Simulation summary

r²SCAN run on Ti5NbCo6 (space group C2/m), substitutional Fe on the Co site (FeCo) (next to 5 Co, 2 Nb and 6 Ti), on 1 of 12 sublattice sites finished: unit-cell parameter a = 7.652 Å, unit-cell edge length b = 11.79 Å, c = 4.055 Å, average distance from the dopant site to its 13 nearest neighbors = 2.669 Å, ΔV_atom/V_atom = 0.051 %
PET-OMat-S (machine-learned potential) run on MnCoGa (space group I4mm), (110) surface, 8.3 Å film finished: E_surf = 1.34 J/m²
PBEsol+D3(BJ) run on Mg2Zn2S3Te (space group P3m1), neutral Mg vacancy (next to 1 S and 3 Te), 32-atom cell (remark: doubtful) finished: total spin moment per cell = 0.220 μ_B, maximum site-projected spin moment = 0.053 μ_B
PBEsol+SOC run on FePd2O6 (space group P-31m) finished: net magnetization = 0.22 μ_B/atom
r²SCAN run on PbSe3 (space group Pnma) finished: unit-cell parameter a = 8.899 Å, unit-cell edge length b = 7.547 Å, c = 7.096 Å
r2SCAN+rVV10+SOC run on CsAuC2 (space group P4/mmm) finished: calculated VBM–CBM gap = 1.55 eV
PET-MAD-S 1.6 (machine-learned potential) run on GeSi11 (space group C222), substitutional Bi on the Ge site (BiGe), on 1 of 4 sublattice sites finished: substitution energy E_sub = 1.44 eV
GGA-PBEsol run on MgCd2HgTe4, (11-20) film, about 9 Å thick, with Se for the outermost Te finished: electron affinity = 4.38 eV